{"formula": "YScAuAg", "case": "(110)-cut slab, approximately 10 Å thick, with Mg on the outermost Ag sites", "xc": "DFT-PBEsol", "work function [eV]": 3.80}
{"formula": "PdNi2Al3 (110) surface", "sg": "P4/mmm", "case": "6.2 Å thick", "xc": "DFT-r2SCAN", "work function [eV]": 4.81}
{"formula": "SrNiSi2 (10-10) surface", "sg": "R-3m", "case": "4.5 Å thick", "xc": "DFT-PBEsol", "work function [eV]": 3.44}
{"formula": "Au2Ag3", "case": "(0001) film, about 12 Å thick ({111} on the underlying cubic axes), with Cu for the outermost Ag", "xc": "TASK", "remark": "doubtful", "work function [eV]": 4.16}